DFT results

tungsten trisulfide (WS$_3$) (Pbcn, No. 60), P = 1 GPa | HSE06+D3(BJ) | calculated smallest direct gap 1.289 eV
Zn$_3$STe$_2$ (Imm2, No. 44) | r2SCAN meta-GGA | calculated smallest direct gap 1.573 eV
Cu$_2$GaAlSe$_4$ (Aem2, No. 39), +3.6% (001) biaxial strain | r2SCAN meta-GGA (remark: doubtful: the gap is so narrow that the bands may be crossed or inverted) | calculated smallest direct gap 0.111 eV
Cd$_2$Al$_2$Se$_3$Te$_2$ (P$\bar{3}$m1, No. 164) | DD-r2SCANH | calculated smallest direct gap 2.094 eV
BiTe$_2$Br$_4$ (P$\bar{1}$, No. 2) | MN12-SX | calculated smallest direct gap 1.671 eV
MgBi2O6 (P42/mnm), +2% biaxial strain in the (001) plane | r2SCANh | calculated smallest direct gap 0.746 eV [lab value: unstrained MgBi2O6 (trirutile, P42/mnm): band gap 1.61 eV]
C$_2$H$_6$IBi (Pbca, No. 61) | HSE06+D3 | calculated smallest direct gap 3.584 eV
C4H20Cl6Ir2O6 (P-1) | DD-RSH-CAM | calculated smallest direct gap 6.287 eV